DFT results

Calculations on monoclinic gallium niobate in C2/m, no. 12 with SCAN yield a theoretical direct gap Eg,dir of 4.343 eV.
Calculations on rhombohedral Sc2SeTe2 in R-3m, no. 166 with HSE yield a theoretical direct gap Eg,dir of 1.752 eV.
With HSE06+D3(BJ), we obtain for C2H18CdN2O12S2 in P-1 (at 1.5 GPa) a theoretical direct gap Eg,dir of 6.801 eV and a directionally averaged hole effective mass (harmonic mean) of 3.445 m_0.
Calculations on orthorhombic ScWN3 in Pmc21, no. 26 with RS-DDH yield a theoretical direct gap Eg,dir of 2.443 eV and a median of the energy distribution of optical transitions of 5.428 eV.
Calculations on orthorhombic tin monoxide in Pca21, no. 29 (+3% [100] uniaxial strain, lateral dimensions fixed) with HSE yield a theoretical direct gap Eg,dir of 2.474 eV, a directionally averaged hole effective mass (harmonic mean) of 0.770 m_0 and a median of the energy distribution of optical transitions of 5.068 eV. In the lab, unstrained SnO (P4/nmm) shows a smallest direct gap of 2.27 eV.
With HSE06@PBE, we obtain for In3AlAs4 in Cm a theoretical direct gap Eg,dir of 0.761 eV.
Calculations on orthorhombic SnCl3Br in Pmn21, no. 31 (under 1 GPa pressure) with DD-r2SCANH yield a theoretical direct gap Eg,dir of 6.025 eV.
With r2SCAN+rVV10, we obtain for monoclinic PdTeO3 in P21/m, no. 11 a theoretical direct gap Eg,dir of 1.044 eV.